- free-standing (011) slab of polar orthorhombic (Pca21) ZrO2 with 8 cation layers, biaxially strained by -1.5%, bare surfaces, polar axis [001], surface polarity assigned as cut: r2SCAN+rVV10 (remark: not checked against measurements; the film left that phase as it relaxed, and what it became depends on the search) cation interlayer distance d_1,2, counted from the positive polar face 1.186 Å, cation interlayer distance d_2,3, counted from the positive polar face 2.499 Å, cation interlayer distance d_3,4, counted from the positive polar face 1.338 Å, cation interlayer distance d_4,5, counted from the positive polar face 2.393 Å, cation interlayer distance d_5,6, counted from the positive polar face 1.337 Å, cation interlayer distance d_6,7, counted from the positive polar face 2.500 Å